Computed values

| crystal | case | functional | remark | C_Q(¹⁷O) [MHz] |
|---|---|---|---|---|
| amorphous form of InGaZnO$_4$ | O atom (bonded to 2 In, 1 Ga and 1 Zn; 2.89 Å from the defect) at an O vacancy holding one H (charge -1; as H on metal; the missing O was bonded to 2 Ga and 1 Zn; nearest metals Ga at 1.6 Å, Zn at 1.6 Å, Ga at 1.9 Å, Zn at 3.6 Å and Ga at 3.8 Å) | LAK on r²SCAN geometries | such values missed their lab check; a learned potential made the glass; metals trap two of the electrons, and in HSE06 such forms are almost never as stable as charge +1; includes a lasting rearrangement of the glass | 2.87 |